Calculated properties

r2SCAN and PBEsol+U run on MnGa2Se4 (space group I-42m) finished: C11 = 64.3 GPa, C12 = 45.2 GPa, C13 = 26.9 GPa, C33 = 54.5 GPa, C44 = 23.2 GPa, C66 = 43.7 GPa
r2SCAN+rVV10 and r2SCAN run on K6InTe4Cl (space group P63mc) finished: C11 = 36.9 GPa, C12 = 12.7 GPa, C13 = 10.3 GPa, C33 = 17.9 GPa, C44 = 10.2 GPa
r2SCAN and HSE06 run on α-Cu(NO3)2 finished: C11 = 67.4 GPa, C12 = 10.6 GPa, C13 = -6.1 GPa, C22 = 30.5 GPa, C23 = 11.4 GPa, C33 = 27.9 GPa
r2SCAN+U and HSE06 run on NiCr2GeO6 (space group R3) finished: C11 = 390 GPa, C12 = 162 GPa, C13 = 148 GPa, C33 = 351 GPa, C44 = 127 GPa, C14 = -1.7 GPa